First-principles data

Hf2Mn3Ge (10-10) (P6_3/mmc) by r2SCAN meta-GGA → surface energy σ 1.89 J m-2
LiLa2NbO6 (10-2) (P2_1/c) by r2SCAN meta-GGA → surface energy σ 0.94 J m-2
In2BiP (101) (I-42d) by r2SCAN+rVV10 → surface energy σ 0.68 J m-2
D022 VPt3 (114) by r2SCAN meta-GGA → surface energy σ 2.14 J m-2
full-Heusler Co2TiSi (110) by r2SCAN meta-GGA → surface energy σ 2.42 J m-2
La8Ge5Te (I-4), (130) surface by r2SCAN meta-GGA → surface energy σ 0.91 J m-2
CuAl2-type Ta2Ni (103), spin-paired calculation by r2SCAN meta-GGA → surface energy σ 3.03 J m-2
ErPbH (20-21) (P-6m2) by r2SCAN+rVV10 → surface energy σ 1.11 J m-2
RaSbO2I (131) (Cmcm) by r2SCAN+rVV10 → surface energy σ 0.45 J m-2
Y4Si3 (100) (I-43d) by r2SCAN meta-GGA → surface energy σ 1.29 J m-2
K3Cu3As2 (0001) (R-3m) by r2SCAN+rVV10 (remark: may be polar) → surface energy σ 0.53 J m-2
Pb2PtO4 (010) (Pbam) by r2SCAN+rVV10 → surface energy σ 0.68 J m-2
chalcopyrite ZnSnAs2 (116) by r2SCAN+rVV10 → surface energy σ 0.87 J m-2
Ca2NdRuO6 (11-3) (Pc) by r2SCAN meta-GGA → surface energy σ 1.28 J m-2
Pd4InSi (102) (Pnma) by r2SCAN meta-GGA → surface energy σ 1.40 J m-2
CuCd2InSe4 (I-42m), (001) surface by r2SCAN+rVV10 → surface energy σ 0.63 J m-2
MnNi6Al (100) (P4/mmm) by r2SCAN meta-GGA → surface energy σ 2.44 J m-2
TaMnCo4 (F-43m), (100) surface by r2SCAN meta-GGA → surface energy σ 2.63 J m-2
RbPb2F5 (100) (I4/mcm) by r2SCAN+rVV10 → surface energy σ 0.28 J m-2
K4ZnP2 (R-3m), (0001) surface by r2SCAN meta-GGA → surface energy σ 0.19 J m-2
spinel Na2WO4 (210) by r2SCAN meta-GGA → surface energy σ 0.64 J m-2
SrCo2GeN (Cmcm), (111) surface by r2SCAN meta-GGA → surface energy σ 1.30 J m-2
Fe6Ga (11-26) (R-3m) by r2SCAN meta-GGA → surface energy σ 2.41 J m-2
ErCo3Ga2 (0001) (P6/mmm) by r2SCAN meta-GGA → surface energy σ 1.82 J m-2